## GeSeSnTe(11-20) surface (No. 160), 8.4 Å thin film
DFT (PBEsol) results
average distance from each atom to its closest neighbor: 2.681 Å
extent of the slab's atomic coordinates along the surface normal: 6.458 Å
min. internuclear distance: 2.582 Å

## In4Te3S, sheet
hybrid DFT (HSE06) results
remark: doubtful
ionisation energy: 5.9 eV

## Y2TaNbO8 (C2), P substituting for O (site 4 of 4), 1 in 16
DFT (PBEsol) results
lattice parameter along the a axis: 6.992 Å
b lattice parameter: 11.10 Å
c: 5.098 Å
average distance from the dopant site to its nearest neighbor: 2.387 Å
change in average atomic volume: 4.027 %

## GeN4Si2 (No. 6)
PBE+D3(BJ) results
calculated widest DOS gap near the Fermi level E_F: 3.804 eV
calculated highest occupied to lowest unoccupied eigenvalue gap: 3.804 eV

## NbW2Mo2 intermetallic (No. 12), (100) surface plane, 19.6 Å thin film
DFT (PBE) results
specific surface energy: 3.4 J/m²

## ZrPtSe4 (zirconium platinum selenide) (No. 164), antimony-on-platinum substitution (SbPt), 1/4 substitution
PBE+D3(BJ) results
lattice parameter along the a axis: 3.733 Å
c: 11.28 Å
mean dopant–neighbour distance over the 6 closest atoms: 2.694 Å
change in average atomic volume: 2.080 %

## S3SeSnZr (No. 156), neutral sulfur vacancy (VS) (site 3 of 3), 24-atom simulation cell, with respect to the elemental phases
DFT (LDA) results
remark: doubtful: it includes the strain energy of another functional's geometry
defect formation energy: 1.9 eV

## Sr2FeCoO6 (strontium iron cobalt oxide) (No. 225)
DFT (LDA) results
density of states within about 0.4 eV of the Fermi energy: 0.385 states/eV per atom
spin polarisation near the Fermi level: -52.77 %
max. atomic spin moment m_s: 2.440 μB

## Hf2ZrCN2 (Imm2), (010) surface, 4.6 Å film
DFT (PBE) results
specific surface energy: 1.6 J/m²

## HfO4Si(100) surface (No. 31), 7.5 Å thin film
DFT (r2SCAN) results
electron affinity χ: 2.4 eV

## AlGaN6Sc2Y2 (No. 5)
vdW-DF-C09 results
remark: doubtful: it includes the strain energy of another functional's geometry
enthalpy of formation: -1.7 eV atom⁻¹

## LaCu2 intermetallic (No. 191), (10-11) surface plane, 13.2 Å thin film
AM05 results
calculated E_g: 0.0 eV